First-principles data

Ba5Ta2Nb2O15 [P-3m1]; vdW-DF; effective mass of electrons 0.88 mₑ
In4TeSeS2 [#6]; r²SCAN+D4; effective mass of electrons 0.16 mₑ
HfGeSn4N8 [#6]; SCAN; effective mass of electrons 0.19 mₑ
Cd3HgSTe3 [#160]; r²SCAN; effective mass of electrons 0.08 mₑ
Cu2InGaO4 [P-3m1]; revPBE+D3(BJ); effective mass of electrons 0.46 mₑ
ordered BaSe0.75S1.25 [#1]; GGA-PBE (remark: doubtful); effective mass of electrons 0.26 mₑ
ordered Ga0.8Al0.2Sb [#160]; PBE+D3; effective mass of electrons 0.02 mₑ
MoTe4Br [#2]; r²SCAN+rVV10; effective mass of electrons 0.43 mₑ
KNa3Ba2Sn2O8 [P1]; PBE+D3(BJ); effective mass of electrons 0.34 mₑ
Ge4SnSiN8 [#1]; LDA; effective mass of electrons 0.21 mₑ
CsKAgSbCl6 [#216]; r²SCAN; effective mass of electrons 0.37 mₑ
YNbO4 [#13]; GGA-PBE; effective mass of electrons 1.87 mₑ